{"compound": "delta-MoN", "space_group": "P63mc", "system": "neutral Mo vacancy (site 2 of 2), 32-atom cell, Mo-rich", "method": "PET-OMat-S (machine-learned potential)", "formation energy E_f [eV]": 1.27}